DFT results

Within BEEF-vdW on rev-vdW-DF2 geometries, an ordered monolayer of the thiol C10H5F17S (R-SH → RS* + ½ H2, R = 1H,1H,2H,2H-perfluorodecyl) on clean copper (100) surface (remark: this kind of calculation missed its lab check; without the metal adatoms that real thiolates bind) is found to have a most favourable monolayer density in terms of energy per molecule (of 2.25, 2.63 and 3.16) of 3.16 molecules/nm².

Ir(CH3C(O)CC(CH3)O)(acac)2 adsorbed on Ir(211) (acac: acetylacetonate) was studied in rev-vdW-DF2, where its Bader net charge Q_ads equals -0.68 e, its Δφ on adsorption at 1.82 nm² per adsorbate equals -1.28 eV and its largest harmonic frequency of the adsorbed species equals 3056 cm⁻¹.

An ordered monolayer of the carboxylic acid C19H38O2 (R-COOH → RCOO* + H*, R = octadecyl, H* on a surface anion) on adsorbate-free α-Al₂O₃(0001) was studied in rev-vdW-DF2 (remark: not checked against measurements; a small difference, which magnifies errors), where its ΔE per added molecule (3.41 → 5.11 molecules/nm², ΔE < 0 favorable) equals -3.0 eV.

O vacancy near the amorphous Al₂O₃/amorphous InGa₃Zn₂O₈ interface (5.1 Å into the amorphous Al2O3 from interface 2, total charge +1, reaction: H in the O vacancy → the vacancy + H on a nearby anion) was studied in hybrid DFT (HSE06) (remark: one path at one site in one model; the products have a lower arrangement; not checked against measurements), where its E_TS − E_FS equals 0.25 eV and its E_FS − E_IS equals 1.65 eV.